{"formula": "Co3Fe3Ge2", "sg": "Pmmm", "xc": "r2SCAN", "interband ε2 (3 eV)": 14, "interband ε2 (5 eV)": 8.9}
{"formula": "Cu2Ir7LaY2", "sg": "R-3m", "xc": "r2SCAN", "interband ε2 (0.5 eV)": 86, "interband ε2 (0.75 eV)": 73, "interband ε2 (1 eV)": 53, "interband ε2 (1.25 eV)": 49, "interband ε2 (1.5 eV)": 47, "interband ε2 (2 eV)": 26}
{"formula": "PdTh2", "sg": "I4/mcm", "xc": "r2SCAN", "interband ε2 (3 eV)": 9.8, "interband ε2 (5 eV)": 7.3}
{"formula": "Rh12Sc3Ta", "sg": "P4/mmm", "xc": "r2SCAN", "interband ε2 (3 eV)": 19, "interband ε2 (5 eV)": 9.0}
{"formula": "Au4Cu3Pt", "sg": "C2/m", "xc": "r2SCAN", "interband ε2 (0.5 eV)": 82, "interband ε2 (0.75 eV)": 45, "interband ε2 (1 eV)": 28, "interband ε2 (1.25 eV)": 19, "interband ε2 (1.5 eV)": 17, "interband ε2 (2 eV)": 14}
{"formula": "Sb5Sr", "sg": "C2/m", "xc": "r2SCAN+rVV10", "interband ε2 (0.5 eV)": 79, "interband ε2 (0.75 eV)": 74, "interband ε2 (1 eV)": 51, "interband ε2 (1.25 eV)": 40, "interband ε2 (1.5 eV)": 28, "interband ε2 (2 eV)": 24}
{"formula": "CaRhGa6", "sg": "P4/mmm", "xc": "r2SCAN", "interband ε2 (3 eV)": 14, "interband ε2 (5 eV)": 7.6}
{"formula": "NbVP", "sg": "Pnma", "xc": "r2SCAN", "interband ε2 (0.5 eV)": 93, "interband ε2 (0.75 eV)": 62, "interband ε2 (1 eV)": 39, "interband ε2 (1.25 eV)": 28, "interband ε2 (1.5 eV)": 29, "interband ε2 (2 eV)": 24}
{"formula": "Ir3Rh3V2", "sg": "Pmmm", "xc": "r2SCAN", "interband ε2 (3 eV)": 23, "interband ε2 (5 eV)": 7.6}
{"formula": "AlIr2La2Mg", "sg": "Ibam", "xc": "r2SCAN", "interband ε2 (0.5 eV)": 57, "interband ε2 (0.75 eV)": 48, "interband ε2 (1 eV)": 37, "interband ε2 (1.25 eV)": 33, "interband ε2 (1.5 eV)": 26, "interband ε2 (2 eV)": 15}
{"formula": "Gd2Co2Hg", "sg": "Cmmm", "xc": "r2SCAN", "interband ε2 (3 eV)": 12, "interband ε2 (5 eV)": 6.2}
{"formula": "Ba3Ga2GeSi", "sg": "Imm2", "xc": "r2SCAN", "interband ε2 (0.5 eV)": 5.3, "interband ε2 (0.75 eV)": 8.3, "interband ε2 (1 eV)": 11, "interband ε2 (1.25 eV)": 13, "interband ε2 (1.5 eV)": 12, "interband ε2 (2 eV)": 14}
{"formula": "GaNi6Zr2", "sg": "P-3m1", "xc": "r2SCAN", "interband ε2 (0.5 eV)": 77, "interband ε2 (0.75 eV)": 55, "interband ε2 (1 eV)": 40, "interband ε2 (1.25 eV)": 35, "interband ε2 (1.5 eV)": 35, "interband ε2 (2 eV)": 25}
{"formula": "AlLa2Rh4Si3", "sg": "P-4m2", "xc": "r2SCAN", "interband ε2 (3 eV)": 12, "interband ε2 (5 eV)": 8.1}
{"formula": "Rb3Mn4F12", "sg": "Im-3m", "xc": "r2SCAN+U", "interband ε2 (0.5 eV)": 2.7, "interband ε2 (0.75 eV)": 0.65, "interband ε2 (1 eV)": 0.25, "interband ε2 (1.25 eV)": 0.13, "interband ε2 (1.5 eV)": 0.09, "interband ε2 (2 eV)": 0.01}
{"formula": "Sc3Al5", "sg": "Cmcm", "xc": "r2SCAN", "interband ε2 (0.5 eV)": 84, "interband ε2 (0.75 eV)": 51, "interband ε2 (1 eV)": 34, "interband ε2 (1.25 eV)": 23, "interband ε2 (1.5 eV)": 20, "interband ε2 (2 eV)": 18}
{"formula": "LaOsSi3", "sg": "I4mm", "xc": "r2SCAN", "interband ε2 (0.5 eV)": 9.8, "interband ε2 (0.75 eV)": 17, "interband ε2 (1 eV)": 37, "interband ε2 (1.25 eV)": 25, "interband ε2 (1.5 eV)": 24, "interband ε2 (2 eV)": 26}
{"formula": "CrMo4W5", "sg": "P4/mmm", "xc": "r2SCAN", "interband ε2 (3 eV)": 24, "interband ε2 (5 eV)": 24}
{"formula": "HgNi", "sg": "Pm-3m", "xc": "r2SCAN", "interband ε2 (0.5 eV)": 25, "interband ε2 (0.75 eV)": 20, "interband ε2 (1 eV)": 20, "interband ε2 (1.25 eV)": 15, "interband ε2 (1.5 eV)": 15, "interband ε2 (2 eV)": 8.6}
{"formula": "Al2InPd5", "sg": "I4/mmm", "xc": "r2SCAN", "interband ε2 (0.5 eV)": 51, "interband ε2 (0.75 eV)": 27, "interband ε2 (1 eV)": 27, "interband ε2 (1.25 eV)": 21, "interband ε2 (1.5 eV)": 17, "interband ε2 (2 eV)": 13}
{"formula": "Mg3PtAl3Ge2", "sg": "P-62m", "xc": "r2SCAN", "interband ε2 (0.5 eV)": 2.9, "interband ε2 (0.75 eV)": 13, "interband ε2 (1 eV)": 17, "interband ε2 (1.25 eV)": 12, "interband ε2 (1.5 eV)": 20, "interband ε2 (2 eV)": 29}
{"formula": "Cu4NbPd", "sg": "F-43m", "xc": "r2SCAN", "interband ε2 (3 eV)": 23, "interband ε2 (5 eV)": 7.3}
{"formula": "AuRhV6", "sg": "Pm-3", "xc": "r2SCAN", "interband ε2 (3 eV)": 17, "interband ε2 (5 eV)": 8.5}
{"formula": "HfIr7", "sg": "Fm-3m", "xc": "r2SCAN", "interband ε2 (3 eV)": 19, "interband ε2 (5 eV)": 9.1}
{"formula": "MnNi5Zn4", "sg": "P4/mmm", "xc": "r2SCAN", "interband ε2 (3 eV)": 7.8, "interband ε2 (5 eV)": 7.6}
{"formula": "Au5Ca2Pt5", "sg": "Pmmm", "xc": "r2SCAN", "interband ε2 (0.5 eV)": 30, "interband ε2 (0.75 eV)": 28, "interband ε2 (1 eV)": 33, "interband ε2 (1.25 eV)": 40, "interband ε2 (1.5 eV)": 29, "interband ε2 (2 eV)": 20}
{"formula": "Ca3N4", "sg": "C2/m", "xc": "r2SCAN", "interband ε2 (3 eV)": 0.10, "interband ε2 (5 eV)": 2.8}
{"formula": "Au3RuSc4", "sg": "P4/mmm", "xc": "r2SCAN", "interband ε2 (0.5 eV)": 56, "interband ε2 (0.75 eV)": 20, "interband ε2 (1 eV)": 14, "interband ε2 (1.25 eV)": 19, "interband ε2 (1.5 eV)": 12, "interband ε2 (2 eV)": 9.7}
{"formula": "Ga2PtZn", "sg": "Cmcm", "xc": "r2SCAN", "interband ε2 (0.5 eV)": 33, "interband ε2 (0.75 eV)": 39, "interband ε2 (1 eV)": 49, "interband ε2 (1.25 eV)": 33, "interband ε2 (1.5 eV)": 28, "interband ε2 (2 eV)": 20}
{"formula": "Y2HfPt2", "sg": "P4/mbm", "xc": "r2SCAN", "interband ε2 (3 eV)": 9.5, "interband ε2 (5 eV)": 8.8}
{"formula": "Cr2GeMnN", "sg": "I4/mcm", "xc": "r2SCAN", "interband ε2 (3 eV)": 14, "interband ε2 (5 eV)": 9.1}
{"formula": "Mg5AuGa2", "sg": "Pbam", "xc": "r2SCAN", "interband ε2 (3 eV)": 7.9, "interband ε2 (5 eV)": 2.0}